| Formula | Case | Method | Remark | Log10 of the uptake rate on W(110) over that on Si3N4 (150 °C) | Log10 of the uptake rate on W(110) over that on Si3N4 (250 °C) | Log10 of the uptake rate on W(110) over that on Si3N4 (350 °C) |
|---|---|---|---|---|---|---|
| bare W(110) versus amorphous Si3N4 with surface densities of 4.3 nm⁻² NH2 and 4.3 nm⁻² NH | initial uptake of tetrakis(dimethylamido)hafnium after the inhibitor (dimethylamino)trimethylsilane (100 Pa; a layer with a one-molecule gap in each cell wherever it stays), precursor at 10 Pa | transition-state theory on optB88-vdW//r2SCAN+rVV10 (no better than guessing on published processes) | r2SCAN+rVV10 missed its lab check on sticking probabilities; first steps on ideal surfaces, not a film's selectivity; one patch of a glass that a learned potential made; the slab has a lower form; this approach missed its lab check on selectivity; uptake on W(110) may be too high | 0.3 | 1.9 | 3.3 |